Formula, Space group, Case, Method, Theoretical minimum direct band gap [eV]
Ba2OHI, -, "(100) film, film thickness ~12 Å, plane indexed on the ordered lattice, Sr replacing the outermost Ba atoms", HSE06, 4.245
2H delafossite AlCuO2, -, -, r2SCAN, 2.829
InNaSe2, R-3m, -, PBE0@PBE, 2.688
Zr3S2Se3Te, Cm, "sheet, 1-layer-thick film", HSE06+D3, 0.804
YSeF, P63/mmc, -, HSE06, 3.599
SrCa2Te3, P-3m1, -, GAM, 2.525
LiRbGeF6 (11-20) surface, P312, 5.2-Å-thick slab, HISS+SOC, 9.643
Zn2Cd3SeTe4 (010) surface, Imm2, 8.8-Å-thick slab, HSE06, 2.065
LiCl2 (100) surface, P-1, 17.5-Å-thick slab, HSE06, 4.239
HgBaKSb (110) surface, F-43m, 5.8-Å-thick slab, N12-SX, 1.593
HgK2Te2 (010) surface, C2/m, 7.0-Å-thick slab, r2SCAN+D3(BJ)-ATM, 2.292
BiPbCsCl6 (11-20) surface, P312, 11.0-Å-thick slab, HSE06, 4.291
ZnMg2O3, Cmc21, -, HSE06, 4.267
Cd5S2Te3, Imm2, -, HISS, 1.525
Li2RbF3 (100) surface, Immm, 3.8-Å-thick slab, HISS, 8.434
OsTaSb (110) surface, F-43m, 10.9-Å-thick slab, HSE06, 0.468
ZnPS3, R-3, "sheet, 4-layer stack", HSE06+D3, 3.724
Pb2HgBr4, C2/m, -, HSE12s, 1.980
Na6AsBi (11-20) surface, P-6m2, 7.9-Å-thick slab, HSE06, 0.245
SrBa2Cl6 (110) surface, Immm, 8.2-Å-thick slab, HSE06, 6.541
LaTlSSe, R3m, "(11-20) surface, 4.3 Å film", PBEsol, 2.402
Al3In2N5, C2, -, HISS, 3.829
CdHg2S3, I-4m2, "(100) surface, 4.1 Å film", HSE06, 2.277
PdRa2O3 (001) surface, Immm, 6.7-Å-thick slab, HSE06, 2.026